compound & symmetry & system & functional & vacuum work function [eV] \\
\hline
Ti$_{4}$BN$_{2}$ & No. 63 & (001) face & r2SCAN meta-GGA & 3.90 \\
SrTi2Bi2O & P4/mmm & (001) surface & r2SCAN meta-GGA & 2.34 \\
Hf$_{4}$In$_{5}$Al & No. 83 & (211) face & r2SCAN+rVV10 & 4.30 \\
D022 HfAl$_{3}$ & No. 139 & (112) face & r2SCAN meta-GGA & 4.07 \\
Co$_{3}$Te$_{8}$ & No. 148 & (10-10) face & r2SCAN meta-GGA & 4.80 \\
CaZrNi$_{2}$As$_{2}$ & No. 164 & (01-12) face, treated as non-magnetic & r2SCAN+rVV10 & 4.05 \\
TaNb$_{3}$ & No. 225 & (111) face & r2SCAN meta-GGA & 3.83 \\
PtTe & No. 166 & (0001) face & rev-vdW-DF2 & 4.80 \\
tetragonal B1 Ta4 Zn1(102) surface & P4/mcc & - & GGA-PBEsol & 4.32 \\
EuAuHg2 & Cmcm & (010) surface & r2SCAN meta-GGA & 3.70 \\
ZrTi$_{2}$Ga$_{5}$ & No. 139 & (116) face & r2SCAN meta-GGA & 4.23 \\
LaAgSb$_{2}$ & No. 129 & (112) face & r2SCAN+rVV10 & 4.19 \\